First-principles data

## trigonal Ga6Al2Se5S3 in P3m1, at 4 GPa
evGW0@r2SCAN results
computed electronic band gap: 1.59 eV

## rhombohedral LiNbO3 in R3m
PBEsol results
computed electronic band gap: 2.71 eV
experimental value: LiNbO3 (R3c): band gap 4.0 eV (approximate)